First-principles data

When Al on Ta's site in a stack of amorphous Ta2O5 between TiN(001) electrodes with 5.2 more O per nm² (10.0 Å from the electrode's outer plane at interface 1, in the amorphous Ta2O5, at a site bonded to 7 O, 8.6×10¹³ per cm²) is calculated with hybrid DFT (HSE06) (remark: one site in one model), the stable charge state for E_F at the electrode Fermi level is -2 e, the Bader charge transfer from defect to electrode, in electrons gained by the electrode is -0.56, the shortest interatomic distance from the Al atom to a bonded neighbor, O is 1.810 angstrom and the net Bader charge of the Al atom is 2.59 e.

When interstitial F in a stack of monoclinic HfO2(010) between TiN(001) electrodes with 7.5 extra O per nm² (at a distance of 10.8 Å from the surface atomic plane of the electrode at interface 2, within monoclinic HfO2, areal concentration 9.4×10¹³ cm⁻²) is calculated with LAK (remark: one site in one model), the stable charge state for E_F at the electrode Fermi level is -1 e, the Bader charge transfer from defect to electrode, in electrons gained by the electrode is -0.34 and the net Bader charge of the F atom is -0.82 e.